Computed values

| Formula | Symmetry | System | Functional | Remark | Top optical phonon [cm⁻¹] |
|---|---|---|---|---|---|
| beta-W | - | +0.5% strain applied along the [110] axis | GFN1-xTB (tight binding) | without LO-TO splitting | 376 |
| Cd3Hg2Zn3S8 | #156 | (0001) biaxial strain, ε = -3% | HSE06 hybrid DFT | without LO-TO splitting | 348 |
| HfNb3PdIn | #1 | - | r2SCAN meta-GGA | without LO-TO splitting | 228 |
| Cd3SSeTe | #156 | - | DFT (PBEsol) | without LO-TO splitting | 208 |